Computed values

r²SCAN+rVV10 gives the reaction [C2H5O]* + HfCl4 → Cl* + [C2H5O]HfCl3 at a full inhibitor layer of ethanol (bound by EtOH → C2H5O* + ½ H2; 5.9 per nm²), less one molecule per cell, on bare Mo(110) (1.54 nm² cell) (remark: the reference layer relaxed to a lower form) a Bader charge of the reacting Mo atom at the transition state of -0.03 e, a Bader charge of the reacting O atom at the transition state of -1.19 e, a Bader charge of the reacting Hf atom at the transition state of 1.97 e and a Bader charge of the reacting Cl atom at the transition state of -0.67 e.